First-principles data

PdAu$_2$Sn$_3$ intermetallic [R-3c, #167], gallium substitutional on tin, 8.33% Ga; PBEsol; density of states within about 0.4 eV of the Fermi level: 0.371 states/eV per atom
CaAu$_6$Zn$_6$ intermetallic [C2/m, #12], gallium substitutional on zinc (site 2 of 2), 1 in 12; PET-OMat-S (machine-learned potential); substitution energy: 0.1 eV
niobium iron arsenide (Nb$_6$FeAs$_2$) [P-62m, #189], (10-10) surface, 12.2 Å film; PBEsol; density of states within about 0.2 eV of the Fermi level: 0.841 states/eV per atom
hcp Ba [P63/mmc], (10-10) surface, 11.3 Å film; r2SCAN; work function: 2.3 eV; vs measured: Ba (Im-3m): work function 2.5 eV (approximate value, photoelectric)
ScPdGa intermetallic [P-6m2, #187], (11-20) surface, 13.1 Å film; r2SCAN; mean distance to the nearest neighbour: 2.626 Å; distance between the film's outermost nuclei: 11.31 Å; shortest distance between two atoms: 2.484 Å
L12 Fe$_3$Pt, iridium substitutional on iron, 1 in 24; HSE06; net spin moment of the cell: 75.2 μB; largest spin moment on one atom: 3.341 μB
ZrPd$_6$Au$_2$ intermetallic [C2/m, #12], (100) surface, 8.4 Å film; HISS; work function: 4.7 eV
(101)-oriented Mn$_2$GeSe$_4$ surface [I-42m, #121], 10.1 Å film; r2SCAN (remark: not the ground state); mean distance to the nearest neighbour: 2.396 Å; distance between the film's outermost nuclei: 9.178 Å; shortest distance between two atoms: 2.308 Å